DFT results

formula; symmetry; functional; position of the strongest infrared absorption band [1/cm]; intensity of the strongest IR band [km/mol]; total infrared absorption intensity [km/mol]; maximum polar-mode LO frequency ωLO [1/cm]; experiment
MgCrF6; R-3; PBEsol+U; 586; 1372; 3272; 711; -
fluorite thorium dioxide; -; r²SCAN; 270; 3048; 3048; 576; zone-centre LO phonon = 568 cm⁻¹ (fluorite)
monoclinic GeSi2As3; C2/m; r²SCAN+rVV10 and r²SCAN; 365; 191; 516; 504; -
monoclinic La2P3N7; C2/c; r²SCAN; 913; 2932; 16712; 1164; -
orthorhombic AgAlTeSe; I2_12_12_1; r²SCAN+rVV10 and r²SCAN; 336; 298; 958; 368; -
rhombohedral calcium hexafluorotitanate (CaTiF6); R-3; r²SCAN; 546; 1813; 3707; 703; -
monoclinic In2Te2Se; Cc; r²SCAN+rVV10 and r²SCAN; 145; 128; 742; 236; -
monoclinic HgZn2Te3; Cc; r²SCAN+rVV10 and r²SCAN; 174; 165; 844; 199; -
LaAgTe2; P21/c; r²SCAN+rVV10 and r²SCAN; 122; 182; 755; 161; -
layered perovskite potassium tetrafluoronickelate(II); -; r²SCAN+U and HSE06; 456; 363; 1234; 512; -
tetragonal Ca4MnO5; I4/m; r²SCAN+U and HSE06; 251; 1918; 6945; 581; -
orthorhombic Sr2BiVO6; Cmc2_1; r²SCAN; 804; 1154; 6657; 875; -
hexagonal AgBiSeS; P6_3mc; r²SCAN+rVV10 and r²SCAN; 88; 1285; 2132; 301; -
hexagonal Y3FeAlS7; P6_3; r²SCAN and HSE06; 205; 1553; 6387; 501; -
SrS2O7; P-1; r²SCAN; 1264; 1206; 5274; 1348; -
tetragonal SrMn2As2; I4/mmm; r²SCAN and HSE06; 215; 501; 977; 248; -